According to r²SCAN, Sr6RhRu2O12 (C2/m) has a closest Ru–O contact distance of 1.92 angstrom, a closest Rh–O contact distance of 1.98 angstrom and a closest Sr–O contact distance of 2.41 angstrom.